According to HSE, SrCaMgSe3 (space group C2/c, monoclinic) has an energy of formation of -1.90 eV/atom.

At the HSE level, WPt4 (space group I4/m, tetragonal) shows an energy of formation of -0.33 eV/atom.

According to GGA-PBEsol, BaPbTe2 (space group R-3m, rhombohedral) has an energy of formation of -1.05 eV/atom.

At the r²SCAN level, Pt3Rh (space group P63/mmc) shows an energy of formation of 0.06 eV/atom.